Simulation summary

Q: What does r2SCAN give for FeTeSe (Pmn21)?
A: The calculated bandgap energy is 0.61 eV.

Q: What does HSE06+D3 give for LuTeI (Pmmn)?
A: The calculated bandgap energy is 1.81 eV.